Relaxed structures from a DFT study of the reaction O-BEt2* + NH3 → O-BEt(NH2)* + C2H6 (co-reactant's ligand exchange; following O-H* + BEt3 → O-BEt2* + C2H6; the grafted B is bonded to one O of the surface) on α-cristobalite SiO2(101) with 4.9 single silanols per nm²

They can include metastable forms, forms that only their symmetry keeps from distorting, and reference structures, such as a clean host or a free molecule. Many lattices were held, and may come from another functional. Learned potentials proposed many of the starting structures, and made any amorphous part.

A slab (1 B, 4 C, 25 H, 64 O and 32 Si atoms), relaxed in r2SCAN+rVV10 with the first 40 atoms held:
126
Lattice="12.8567 0 0 -2.0524 12.6918 0 0 0 27.5" pbc="T T F"
H 7.08 2.814 6
H 3.353 5.987 6
H -0.375 9.16 6
H 8.755 12.333 6
H 1.73 0.184 6.474
H 10.859 3.357 6.474
H 7.132 6.53 6.474
H 3.405 9.703 6.474
O 5.86 1.102 7.332
O 2.133 4.275 7.332
O 11.262 7.448 7.332
O 7.535 10.621 7.332
Si 6.589 2.542 7.355
Si 2.862 5.715 7.355
Si -0.866 8.888 7.355
Si 8.264 12.061 7.355
Si 2.254 0.294 7.843
O 9.266 0.518 7.774
Si 11.383 3.467 7.843
O 5.539 3.691 7.774
Si 7.656 6.64 7.843
O 1.812 6.864 7.774
Si 3.929 9.813 7.843
O 10.942 10.037 7.774
O 0 2.816 7.898
O 9.129 5.989 7.898
O 5.402 9.162 7.898
O 1.675 12.335 7.898
Si 5.232 0.017 8.345
O 2.383 1.84 8.29
Si 1.505 3.19 8.345
O 11.512 5.013 8.29
Si 10.634 6.363 8.345
O 7.785 8.186 8.29
Si 6.907 9.536 8.345
O 4.058 11.358 8.29
O 7.806 2.577 8.414
O 4.078 5.75 8.414
O 0.351 8.923 8.414
O 9.48 12.096 8.414
Si 9.109 1.721 8.849
Si 10.774 11.239 8.847
O 10.41 2.678 8.866
Si 5.379 4.892 8.852
O 6.68 5.849 8.866
Si 1.649 8.065 8.857
O 2.954 9.02 8.867
O -0.772 12.186 8.87
O 5.25 0.628 9.84
O 1.544 3.824 9.828
O 10.687 7.018 9.814
O 6.907 10.161 9.837
O 8.945 1.147 10.349
O 5.201 4.297 10.345
O 10.499 10.682 10.337
O 1.451 7.496 10.357
O 0.175 2.082 11.234
O 9.231 5.325 11.181
Si 10.015 6.74 11.246
Si 4.633 0.374 11.309
Si 0.901 3.532 11.272
O 5.485 8.524 11.319
Si 6.286 9.932 11.31
O 1.8 11.647 11.319
O -0.155 4.7 11.629
O 8.987 7.932 11.589
O 3.605 1.576 11.659
O 5.3 11.154 11.684
Si 11.066 10.807 11.844
Si 9.462 1.373 11.867
Si 5.712 4.514 11.867
Si 1.942 7.656 11.896
O -0.321 10.153 11.893
O 10.925 0.729 12.102
O 7.188 3.899 12.099
O 3.417 7.037 12.087
O 9.601 2.94 12.234
O 5.818 6.079 12.233
Si 8.731 4.296 12.335
O 2.04 9.208 12.338
O -1.62 12.355 12.309
O 5.809 0.424 12.415
Si 12.476 1.063 12.373
O 2.061 3.562 12.401
O 11.173 6.733 12.375
Si 4.95 7.435 12.4
O 7.482 9.933 12.401
Si 1.173 10.564 12.356
Si -0.379 5.854 12.748
O 8.41 0.639 12.838
Si 3.402 2.738 12.77
O 4.681 3.722 12.836
O 0.906 6.829 12.83
Si 8.778 9.037 12.756
O 10.067 10.017 12.841
Si 5.107 12.307 12.807
O -0.177 1.761 13.836
O 8.945 5.008 13.79
O 5.071 8.012 13.908
O 1.201 11.154 13.871
H 0.633 11.911 14.047
H 9.851 4.972 14.134
H 0.725 1.763 14.184
O 3.067 2.082 14.226
O -0.757 5.156 14.174
H 8.711 7.361 14.236
O 8.464 8.293 14.166
H -0.395 4.278 14.34
H 5.956 8.175 14.255
O 4.94 11.694 14.265
H 3.793 1.719 14.748
H 6.809 10.042 15.129
H 2.645 12.678 15.149
B 5.091 11.35 15.576
H 5.758 1.201 15.889
C 6.327 10.487 16.006
C 5.166 0.299 16.087
H 7.07 11.204 16.395
C 4.004 11.855 16.595
H 5.315 8.698 16.732
H 4.381 0.56 16.803
H 3.381 10.979 16.836
C 6.057 9.425 17.076
H 6.965 8.875 17.336
H 4.475 12.12 17.55
H 5.669 9.873 17.995

A slab (1 B, 2 C, 22 H, 1 N, 64 O and 32 Si atoms), relaxed in r2SCAN+rVV10 with the first 40 atoms held:
122
Lattice="12.8567 0 0 -2.0524 12.6918 0 0 0 27.5" pbc="T T F"
H 7.08 2.814 6
H 3.353 5.987 6
H -0.375 9.16 6
H 8.755 12.333 6
H 1.73 0.184 6.474
H 10.859 3.357 6.474
H 7.132 6.53 6.474
H 3.405 9.703 6.474
O 5.86 1.102 7.332
O 2.133 4.275 7.332
O 11.262 7.448 7.332
O 7.535 10.621 7.332
Si 6.589 2.542 7.355
Si 2.862 5.715 7.355
Si -0.866 8.888 7.355
Si 8.264 12.061 7.355
Si 2.254 0.294 7.843
O 9.266 0.518 7.774
Si 11.383 3.467 7.843
O 5.539 3.691 7.774
Si 7.656 6.64 7.843
O 1.812 6.864 7.774
Si 3.929 9.813 7.843
O 10.942 10.037 7.774
O 0 2.816 7.898
O 9.129 5.989 7.898
O 5.402 9.162 7.898
O 1.675 12.335 7.898
Si 5.232 0.017 8.345
O 2.383 1.84 8.29
Si 1.505 3.19 8.345
O 11.512 5.013 8.29
Si 10.634 6.363 8.345
O 7.785 8.186 8.29
Si 6.907 9.536 8.345
O 4.058 11.358 8.29
O 7.806 2.577 8.414
O 4.078 5.75 8.414
O 0.351 8.923 8.414
O 9.48 12.096 8.414
Si 9.108 1.721 8.849
O 10.409 2.677 8.864
Si 5.378 4.891 8.855
O 6.679 5.848 8.866
Si 1.649 8.066 8.856
O 2.956 9.018 8.868
Si 10.776 11.238 8.853
O -0.773 12.189 8.867
O 5.265 0.638 9.832
O 1.544 3.835 9.822
O 10.668 7.011 9.82
O 6.908 10.157 9.835
O 8.933 1.153 10.349
O 10.538 10.674 10.347
O 5.188 4.308 10.352
O 1.44 7.508 10.36
O 0.124 2.134 11.221
O 9.173 5.359 11.206
Si 4.603 0.384 11.277
Si 0.882 3.566 11.262
Si 9.983 6.761 11.253
O 5.463 8.539 11.324
Si 6.266 9.948 11.3
O 1.762 11.661 11.26
O 3.577 1.593 11.593
O -0.157 4.756 11.598
O 8.978 7.975 11.59
O 5.284 11.184 11.633
Si 9.426 1.393 11.873
Si 5.661 4.517 11.889
Si 1.912 7.686 11.9
Si 11.056 10.852 11.871
O -0.33 10.213 12.016
O 10.891 0.769 12.125
O 7.14 3.916 12.136
O 3.383 7.064 12.114
O 9.55 2.963 12.234
O 5.764 6.085 12.261
O 2.029 9.241 12.334
O -1.657 12.411 12.279
O 5.758 0.421 12.41
Si 12.444 1.114 12.369
O 2.039 3.589 12.394
Si 8.683 4.319 12.356
O 11.138 6.745 12.386
Si 4.919 7.454 12.404
O 7.448 9.961 12.403
Si 1.189 10.623 12.373
Si 3.354 2.711 12.745
Si -0.401 5.877 12.743
O 8.369 0.644 12.831
O 4.622 3.712 12.838
O 0.866 6.88 12.839
Si 8.754 9.079 12.758
O 10.032 10.069 12.85
Si 5.069 12.313 12.778
O -0.183 1.823 13.823
O 8.912 5.019 13.814
O 1.317 11.34 13.827
O 5.049 8.059 13.912
H 3.314 1.046 14.236
H 0.723 1.781 14.162
O 3.019 1.964 14.156
H 9.82 4.977 14.151
O -0.754 5.144 14.156
H 5.945 8.249 14.221
O 8.421 8.335 14.166
O 4.9 11.603 14.206
H -0.428 4.242 14.273
H 8.699 7.415 14.257
H 1.935 10.914 14.464
H 6.08 1.748 14.674
H 3.74 9.497 15.079
B 4.052 11.578 15.288
N 3.41 10.336 15.546
H 7.529 1.377 15.603
C 6.442 1.469 15.668
C 5.806 0.166 16.157
H 4.717 0.288 16.25
H 6.216 2.304 16.336
H 2.949 10.155 16.424
H 4.081 12.651 17.187

A slab (1 B, 2 C, 22 H, 1 N, 64 O and 32 Si atoms), relaxed in r2SCAN+rVV10 with the first 40 atoms held:
122
Lattice="12.8567 0 0 -2.0524 12.6918 0 0 0 27.5" pbc="T T F"
H 7.08 2.814 6
H 3.353 5.987 6
H -0.375 9.16 6
H 8.755 12.333 6
H 1.73 0.184 6.474
H 10.859 3.357 6.474
H 7.132 6.53 6.474
H 3.405 9.703 6.474
O 5.86 1.102 7.332
O 2.133 4.275 7.332
O 11.262 7.448 7.332
O 7.535 10.621 7.332
Si 6.589 2.542 7.355
Si 2.862 5.715 7.355
Si -0.866 8.888 7.355
Si 8.264 12.061 7.355
Si 2.254 0.294 7.843
O 9.266 0.518 7.774
Si 11.383 3.467 7.843
O 5.539 3.691 7.774
Si 7.656 6.64 7.843
O 1.812 6.864 7.774
Si 3.929 9.813 7.843
O 10.942 10.037 7.774
O 0 2.816 7.898
O 9.129 5.989 7.898
O 5.402 9.162 7.898
O 1.675 12.335 7.898
Si 5.232 0.017 8.345
O 2.383 1.84 8.29
Si 1.505 3.19 8.345
O 11.512 5.013 8.29
Si 10.634 6.363 8.345
O 7.785 8.186 8.29
Si 6.907 9.536 8.345
O 4.058 11.358 8.29
O 7.806 2.577 8.414
O 4.078 5.75 8.414
O 0.351 8.923 8.414
O 9.48 12.096 8.414
Si 9.108 1.721 8.85
O 10.409 2.677 8.864
Si 5.377 4.891 8.855
O 6.679 5.848 8.866
Si 1.649 8.066 8.856
O 2.956 9.018 8.868
Si 10.776 11.238 8.852
O -0.772 12.188 8.867
O 5.266 0.637 9.834
O 1.544 3.835 9.822
O 10.67 7.014 9.819
O 6.913 10.155 9.835
O 10.534 10.676 10.347
O 8.932 1.155 10.351
O 5.186 4.309 10.352
O 1.44 7.509 10.36
O 0.125 2.132 11.22
O 9.175 5.36 11.2
Si 4.607 0.384 11.281
Si 0.882 3.565 11.262
Si 9.984 6.763 11.251
O 5.46 8.544 11.328
Si 6.268 9.95 11.298
O 1.765 11.661 11.264
O 3.579 1.591 11.597
O -0.159 4.754 11.597
O 8.977 7.975 11.59
O 5.291 11.194 11.616
Si 9.424 1.397 11.876
Si 5.66 4.519 11.888
Si 1.91 7.686 11.901
Si 11.052 10.853 11.871
O -0.333 10.214 12.008
O 10.889 0.772 12.128
O 7.14 3.921 12.132
O 3.382 7.066 12.116
O 9.549 2.967 12.236
O 5.762 6.087 12.259
O 2.024 9.24 12.339
O -1.661 12.411 12.282
O 5.76 0.421 12.416
Si 12.442 1.115 12.37
O 2.04 3.59 12.392
Si 8.683 4.324 12.352
O 11.138 6.744 12.385
Si 4.917 7.457 12.406
O 7.447 9.962 12.403
Si 1.185 10.622 12.371
Si 3.355 2.712 12.746
Si -0.402 5.875 12.742
O 8.365 0.651 12.836
O 4.623 3.714 12.839
O 0.865 6.877 12.839
Si 8.752 9.078 12.758
Si 5.073 12.31 12.772
O 10.031 10.067 12.85
O -0.184 1.827 13.823
O 8.911 5.029 13.808
O 1.301 11.337 13.828
O 5.048 8.058 13.915
H 9.818 4.986 14.147
H 3.298 1.048 14.241
H 0.723 1.789 14.161
O 3.016 1.969 14.16
O -0.755 5.14 14.154
H 5.944 8.257 14.22
O 8.418 8.333 14.165
O 4.912 11.575 14.189
H -0.437 4.236 14.268
H 8.689 7.41 14.25
H 1.915 10.908 14.463
H 3.755 9.483 15.116
B 4.027 11.575 15.247
H 5.533 0.993 15.253
N 3.419 10.333 15.555
C 5.728 0.214 16.004
H 2.924 10.184 16.42
H 6.642 0.561 16.506
H 1.595 12.496 16.527
C 4.574 0.144 17.003
H 4.366 1.115 17.457
H 2.74 12.14 17.82

A slab (1 B, 2 C, 22 H, 1 N, 64 O and 32 Si atoms), relaxed in r2SCAN+rVV10 with the first 40 atoms held:
122
Lattice="12.8567 0 0 -2.0524 12.6918 0 0 0 27.5" pbc="T T F"
H 7.08 2.814 6
H 3.353 5.987 6
H -0.375 9.16 6
H 8.755 12.333 6
H 1.73 0.184 6.474
H 10.859 3.357 6.474
H 7.132 6.53 6.474
H 3.405 9.703 6.474
O 5.86 1.102 7.332
O 2.133 4.275 7.332
O 11.262 7.448 7.332
O 7.535 10.621 7.332
Si 6.589 2.542 7.355
Si 2.862 5.715 7.355
Si -0.866 8.888 7.355
Si 8.264 12.061 7.355
Si 2.254 0.294 7.843
O 9.266 0.518 7.774
Si 11.383 3.467 7.843
O 5.539 3.691 7.774
Si 7.656 6.64 7.843
O 1.812 6.864 7.774
Si 3.929 9.813 7.843
O 10.942 10.037 7.774
O 0 2.816 7.898
O 9.129 5.989 7.898
O 5.402 9.162 7.898
O 1.675 12.335 7.898
Si 5.232 0.017 8.345
O 2.383 1.84 8.29
Si 1.505 3.19 8.345
O 11.512 5.013 8.29
Si 10.634 6.363 8.345
O 7.785 8.186 8.29
Si 6.907 9.536 8.345
O 4.058 11.358 8.29
O 7.806 2.577 8.414
O 4.078 5.75 8.414
O 0.351 8.923 8.414
O 9.48 12.096 8.414
Si 9.109 1.723 8.848
O 10.409 2.678 8.863
Si 5.377 4.892 8.854
O 6.679 5.849 8.865
Si 1.646 8.064 8.851
O 2.955 9.014 8.868
Si 10.781 11.238 8.854
O -0.773 12.194 8.866
O 5.265 0.634 9.839
O 1.534 3.836 9.82
O 10.664 7.02 9.816
O 6.914 10.14 9.844
O 8.94 1.156 10.349
O 5.188 4.306 10.348
O 1.393 7.487 10.337
O 10.586 10.671 10.355
O 0.075 2.162 11.223
O 9.158 5.386 11.204
Si 9.977 6.783 11.25
O 1.749 11.652 11.241
Si 4.589 0.376 11.279
Si 0.858 3.581 11.256
Si 6.264 9.941 11.307
O 5.442 8.548 11.353
O 3.572 1.589 11.607
O -0.17 4.78 11.587
O 8.98 8.005 11.586
O 5.298 11.198 11.622
Si 9.409 1.418 11.876
Si 5.656 4.525 11.886
Si 1.903 7.658 11.863
Si 11.063 10.882 11.891
O 3.366 7.002 12.003
O 7.134 3.925 12.135
O -0.328 10.253 12.128
O 10.863 0.78 12.167
O 9.547 2.99 12.222
O 5.76 6.092 12.255
O 2.045 9.219 12.262
O -1.668 12.448 12.266
O 5.719 0.372 12.442
Si 12.419 1.14 12.38
O 2.019 3.593 12.383
Si 8.674 4.343 12.353
O 11.132 6.767 12.383
Si 4.871 7.437 12.393
O 7.427 9.945 12.434
Si 1.224 10.605 12.371
Si 3.339 2.726 12.74
Si -0.411 5.894 12.74
O 8.316 0.699 12.82
O 4.611 3.721 12.829
O 0.863 6.886 12.837
Si 8.763 9.09 12.772
O 10.008 10.122 12.85
Si 5.062 12.313 12.776
O -0.19 1.841 13.833
O 8.902 5.041 13.81
O 1.443 11.282 13.842
O 4.844 7.989 13.91
H 9.811 5.008 14.147
O -0.774 5.158 14.148
H 0.724 1.808 14.156
O 2.977 2.014 14.163
H 8.654 7.389 14.224
O 8.527 8.345 14.193
H 2.338 11.212 14.197
O 4.889 11.596 14.214
H 3.361 1.146 14.329
H -0.426 4.268 14.285
H 5.576 8.48 14.302
H 7.736 11.798 14.399
B 5.8 11.141 15.174
C 7.215 11.8 15.365
H 9.123 0.176 15.582
H 4.469 9.632 15.869
N 5.38 10.055 15.955
H 8.31 10.11 16.194
C 8.105 11.158 16.43
H 9.068 11.667 16.507
H 5.934 9.692 16.712
H 7.641 11.198 17.421

A slab (1 B, 2 C, 22 H, 1 N, 64 O and 32 Si atoms), relaxed in r2SCAN+rVV10 with the first 40 atoms held:
122
Lattice="12.8567 0 0 -2.0524 12.6918 0 0 0 27.5" pbc="T T F"
H 7.08 2.814 6
H 3.353 5.987 6
H -0.375 9.16 6
H 8.755 12.333 6
H 1.73 0.184 6.474
H 10.859 3.357 6.474
H 7.132 6.53 6.474
H 3.405 9.703 6.474
O 5.86 1.102 7.332
O 2.133 4.275 7.332
O 11.262 7.448 7.332
O 7.535 10.621 7.332
Si 6.589 2.542 7.355
Si 2.862 5.715 7.355
Si -0.866 8.888 7.355
Si 8.264 12.061 7.355
Si 2.254 0.294 7.843
O 9.266 0.518 7.774
Si 11.383 3.467 7.843
O 5.539 3.691 7.774
Si 7.656 6.64 7.843
O 1.812 6.864 7.774
Si 3.929 9.813 7.843
O 10.942 10.037 7.774
O 0 2.816 7.898
O 9.129 5.989 7.898
O 5.402 9.162 7.898
O 1.675 12.335 7.898
Si 5.232 0.017 8.345
O 2.383 1.84 8.29
Si 1.505 3.19 8.345
O 11.512 5.013 8.29
Si 10.634 6.363 8.345
O 7.785 8.186 8.29
Si 6.907 9.536 8.345
O 4.058 11.358 8.29
O 7.806 2.577 8.414
O 4.078 5.75 8.414
O 0.351 8.923 8.414
O 9.48 12.096 8.414
Si 9.108 1.721 8.85
O 10.409 2.677 8.865
Si 5.378 4.891 8.855
O 6.679 5.849 8.866
Si 1.65 8.067 8.855
O 2.956 9.018 8.868
Si 10.777 11.238 8.852
O -0.773 12.189 8.868
O 5.267 0.637 9.834
O 1.54 3.836 9.822
O 10.666 7.014 9.819
O 6.914 10.156 9.835
O 10.539 10.673 10.346
O 8.933 1.155 10.352
O 5.188 4.309 10.352
O 1.438 7.511 10.359
O 0.11 2.145 11.226
O 9.167 5.368 11.206
Si 4.602 0.391 11.28
Si 0.874 3.574 11.262
Si 9.978 6.77 11.252
O 5.454 8.55 11.327
Si 6.263 9.955 11.296
O 1.755 11.671 11.265
O 3.58 1.605 11.591
O -0.16 4.768 11.596
O 8.974 7.985 11.588
O 5.286 11.2 11.61
Si 9.42 1.4 11.877
Si 5.657 4.524 11.89
Si 1.908 7.693 11.899
Si 11.052 10.858 11.87
O -0.334 10.22 12.023
O 10.883 0.775 12.14
O 7.135 3.925 12.143
O 3.378 7.068 12.115
O 9.544 2.971 12.233
O 5.761 6.093 12.256
O 2.028 9.248 12.332
O -1.663 12.419 12.271
O 5.752 0.424 12.419
Si 12.437 1.12 12.374
O 2.032 3.597 12.392
Si 8.68 4.329 12.357
O 11.132 6.754 12.387
Si 4.913 7.461 12.404
O 7.44 9.969 12.405
Si 1.186 10.629 12.376
Si 3.349 2.721 12.743
Si -0.406 5.888 12.743
O 8.356 0.657 12.836
O 4.616 3.724 12.841
O 0.86 6.891 12.841
Si 8.748 9.088 12.757
O 10.026 10.079 12.849
Si 5.066 12.313 12.769
O -0.182 1.821 13.83
O 8.913 5.027 13.814
O 1.313 11.342 13.831
O 5.039 8.061 13.913
H 9.823 4.988 14.148
H 3.288 1.05 14.231
H 0.729 1.789 14.158
O 3.006 1.972 14.152
O -0.76 5.156 14.156
H 5.933 8.265 14.22
O 8.415 8.345 14.165
O 4.908 11.572 14.182
H -0.42 4.262 14.285
H 8.698 7.427 14.259
H 1.932 10.923 14.47
H 3.714 9.489 15.064
B 4.082 11.558 15.285
H 5.317 0.866 15.514
H 7.815 1.102 15.65
N 3.422 10.331 15.55
C 5.903 0.169 16.132
H 2.976 10.155 16.436
C 7.211 0.867 16.53
H 3.237 12.665 17.019
H 7.018 1.802 17.061
H 7.817 0.233 17.182

A slab (1 B, 2 C, 22 H, 1 N, 64 O and 32 Si atoms), relaxed in r2SCAN+rVV10 with the first 40 atoms held:
122
Lattice="12.8567 0 0 -2.0524 12.6918 0 0 0 27.5" pbc="T T F"
H 7.08 2.814 6
H 3.353 5.987 6
H -0.375 9.16 6
H 8.755 12.333 6
H 1.73 0.184 6.474
H 10.859 3.357 6.474
H 7.132 6.53 6.474
H 3.405 9.703 6.474
O 5.86 1.102 7.332
O 2.133 4.275 7.332
O 11.262 7.448 7.332
O 7.535 10.621 7.332
Si 6.589 2.542 7.355
Si 2.862 5.715 7.355
Si -0.866 8.888 7.355
Si 8.264 12.061 7.355
Si 2.254 0.294 7.843
O 9.266 0.518 7.774
Si 11.383 3.467 7.843
O 5.539 3.691 7.774
Si 7.656 6.64 7.843
O 1.812 6.864 7.774
Si 3.929 9.813 7.843
O 10.942 10.037 7.774
O 0 2.816 7.898
O 9.129 5.989 7.898
O 5.402 9.162 7.898
O 1.675 12.335 7.898
Si 5.232 0.017 8.345
O 2.383 1.84 8.29
Si 1.505 3.19 8.345
O 11.512 5.013 8.29
Si 10.634 6.363 8.345
O 7.785 8.186 8.29
Si 6.907 9.536 8.345
O 4.058 11.358 8.29
O 7.806 2.577 8.414
O 4.078 5.75 8.414
O 0.351 8.923 8.414
O 9.48 12.096 8.414
Si 9.107 1.721 8.847
Si 5.378 4.891 8.849
Si 10.778 11.24 8.85
O 10.41 2.676 8.865
O 6.679 5.848 8.867
Si 1.649 8.065 8.854
O 2.953 9.02 8.868
O -0.771 12.191 8.868
O 5.26 0.639 9.833
O 1.558 3.829 9.826
O 10.659 7.009 9.823
O 6.906 10.155 9.839
O 8.928 1.134 10.339
O 5.186 4.283 10.334
O 10.558 10.685 10.35
O 1.439 7.499 10.354
O 0.146 2.109 11.208
Si 4.652 0.388 11.299
Si 0.904 3.539 11.265
O 9.224 5.355 11.254
Si 10.018 6.764 11.282
O 5.472 8.54 11.344
Si 6.297 9.932 11.318
O 1.841 11.649 11.327
O 3.594 1.567 11.638
O -0.136 4.719 11.62
O 9.017 7.974 11.644
O 5.313 11.161 11.691
Si 9.46 1.37 11.85
Si 5.721 4.501 11.846
Si 1.957 7.64 11.883
Si -1.746 10.849 11.861
O 3.431 7.009 12.04
O -0.276 10.198 11.976
O 10.92 0.71 12.06
O 7.182 3.853 12.053
O 9.612 2.938 12.197
O 5.845 6.066 12.197
Si 12.458 1.083 12.343
O 2.074 9.19 12.344
O -1.591 12.408 12.289
O 5.827 0.465 12.401
O 2.061 3.536 12.401
Si 8.713 4.274 12.353
O 11.205 6.745 12.381
Si 4.963 7.406 12.392
O 7.491 9.94 12.406
Si 1.241 10.572 12.382
Si 3.417 2.728 12.748
O 8.417 0.646 12.84
O 4.675 3.734 12.828
Si -0.357 5.856 12.756
O 0.932 6.831 12.84
Si 8.819 9.098 12.801
Si 5.109 12.325 12.801
O 10.095 10.091 12.855
O -0.238 1.803 13.804
O 8.819 4.885 13.85
O 5.206 7.863 13.919
O 1.385 11.14 13.903
H 1.253 12.082 14.058
H 0.62 1.697 14.233
O 3.195 1.985 14.193
H -0.489 4.192 14.236
O -0.685 5.136 14.179
H 9.698 5.102 14.186
O 8.673 8.446 14.272
O 4.875 11.713 14.254
H 7.9 7.887 14.416
H 4.669 8.565 14.351
H 7.744 11.473 14.61
H 3.729 2.295 14.929
H 3.02 10.125 15.037
B 5.025 10.775 15.243
N 3.921 9.9 15.445
C 7.477 11.6 15.662
H 7.178 12.644 15.79
H 6.708 9.606 15.984
C 6.356 10.644 16.068
H 3.855 9.331 16.275
H 8.381 11.432 16.252
H 6.123 10.766 17.136
